orthorhombic NbRu (space group Cmmm, No. 65) was studied in LDA, where its calculated band gap equals 0.0 eV.
Within HSE06, trigonal TlGa$_{4}$AlSb$_{6}$ (space group P3m1, No. 156) is found to have a calculated band gap of 0.0 eV.
monoclinic LiAgAl$_{2}$TeSe$_{3}$ (space group Cm, No. 8) was studied in PBEsol, where its calculated band gap equals 1.1 eV.
orthorhombic Y$_{3}$HfN$_{4}$ (space group Cmmm, No. 65) was studied in r2SCAN, where its calculated band gap equals 0.0 eV.
Within MN15-L, AlB3P2As2 (space group P3m1) (+2% biaxial strain in the (0001) plane) (remark: doubtful: so small a gap may close between the k-points) is found to have a calculated band gap of 0.0 eV.
Within HSE06, hexagonal KLuO$_{2}$ (space group P6$_{3}$/mmc, No. 194) (shear strain of +2.25% between the [1$\bar{1}$00] and [11$\bar{2}$0] directions) is found to have a calculated band gap of 5.3 eV.
Within evGW@r2SCAN, AlBiSbInO6 (space group R3) (at 2 GPa) is found to have a calculated band gap of 4.6 eV.
HfReS2Te2 (space group P3m1) was studied in TM, where its calculated band gap equals 0.0 eV.
Within rev-vdW-DF2, tetragonal Ti$_{3}$Ni (space group P4/mmm, No. 123) (at the lattice parameters of Zr$_{3}$Ni) is found to have a calculated band gap of 0.0 eV.
YCuSnSe2S (space group Cc) was studied in CAM-B3LYP, where its calculated band gap equals 4.5 eV.
rhombohedral Ni$_{2}$Ge$_{2}$STe$_{3}$ (space group R3m, No. 160) was studied in PBEsol+DMFT, where its calculated band gap equals 0.0 eV.
Within LDA, monoclinic KSbS (space group P2$_{1}$/m, No. 11) is found to have a calculated band gap of 0.5 eV.